Within B2GP-PLYP-D3(BJ)//ωB97X-D3(BJ), the gas-phase ion-pair formation e⁻ + W(CO)5(PMe3) → W(CO)4(PMe3)⁻ + CO⁺ + e⁻ (remark: not checked against measurements) is found to have a thermochemical reaction threshold ΔE(0 K) of 14.56 eV. Within r2SCAN on r2SCAN+rVV10 geometries, the reaction Al-N + H2S → Al-SH + H-N of one molecule with one Al-N bond in AlN (amorphous) (at one 1.81 Å bond picked for a low transition state and for a low product, with the attacked Al bonded to 4 N, and the leaving N to 4 Al at angles of 86°, 109° and 126° to the bond) (remark: barely checked against measurements; a learned potential made the glass; other bonds change too; probably about 0.2 eV too low, to judge by coupled cluster on molecules; the search is unsure in glasses with a metal; the attacked bond doesn't fully break) is found to have a transition state energy E_TS (referenced to the free gas and pristine glass) of 2.30 eV and an activation energy relative to the molecule's lowest-energy state next to the bond of 0.59 eV.